DFT results

When hafnium disilicide in P6/mmm, hexagonal is calculated with r²SCAN (remark: doubtful: it includes the strain energy of another functional's geometry), the energy of formation is -0.13 eV/atom.

When V6SiAs in Pm-3, cubic is calculated with MACE-MPA-0 (machine-learned potential), the energy of formation is -0.43 eV/atom.

We ran GGA-PBE on ScInAlN3 in Imm2, orthorhombic and found that its energy of formation is -0.80 eV/atom.

When Na3AsSe3 in P2_13, cubic is calculated with PET-OMAD-S (machine-learned potential), the energy of formation is -0.78 eV/atom.

We ran GGA-PBE on HfTi2C3 in C2/m, monoclinic and found that its energy of formation is -0.87 eV/atom.

When YSc3In3N7 in R3m, rhombohedral is calculated with PET-OMAD-S (machine-learned potential), the energy of formation is -1.07 eV/atom.

We ran GGA-PBE on TiTaCoAl5 in P4/mmm and found that its energy of formation is -0.24 eV/atom.

We ran SCAN on PbCdTe2 in P3m1, trigonal (remark: doubtful: it includes the strain energy of another functional's geometry) and found that its energy of formation is -0.30 eV/atom.